Calculated properties

Au6AgSn in P-6m2, neutral H(i) center, 24-atom host supercell, chemical potentials taken from the elemental phases
functional: PET-MAD-S 1.6 (machine-learned potential)
defect formation energy: 0.80 eV

ordered In0.5Al0.5As0.25Sb0.75 in P1, neutral Sb(As) center, 32-atom host supercell, chemical potentials taken from the elemental phases
functional: HSE06
defect formation energy: 0.28 eV

BeAs2 in P21/c, neutral As(i) center, 48-atom supercell, As-rich conditions
functional: SCAN+rVV10
remark: doubtful: it includes the strain energy of another functional's geometry
defect formation energy: 2.50 eV

AgGaSe2O8 in C2/m, neutral O vacancy (site 1 of 3), 48-atom cell, from the pure elements
functional: r2SCAN+D3(BJ)-ATM
defect formation energy: 1.08 eV